short-circuited thin-film capacitor of (001)-oriented P4mm PbZr0.5Ti0.5O3 contacted by the NbO2 planes of two SrNbO3(001) electrodes, 17 cation planes thick, ending in PbO, ordered alloy, cubic perovskite SrNbO3 strained to fit the film, abrupt single-domain model
functional: RPBE on r²SCAN+rVV10 geometries
remark: the same calculation in HSE06 missed its lab check; sensitive to spin; carriers spilled into the film in r2SCAN+rVV10, so barriers and fields reflect a pinned band edge, not the interface
electron barrier height for polarization directed away from the interface: 0.11 eV
electron injection barrier at the electrode to which the polarization points: -0.38 eV
p-type SBH (polarization away from the interface): 2.39 eV
Φ_p (P pointing toward the interface): 2.87 eV

t-ZrO2:Be (P42/nmc) with 6.25% Be on the cation sublattice and 3.12% charge-compensating V_O on the O sublattice, stress-free, one quasi-random Zr30Be2O62 cell
functional: DFT-LDA
remark: the same calculation in r2SCAN+rVV10 missed its lab check
energy referenced to the polar Pca21 structure: -57.7 meV per formula unit